Calculated properties

Compound  Space group  Theory  D(EF) [per eV per atom]
Co5CaGe3  No. 63  r²SCAN  0.48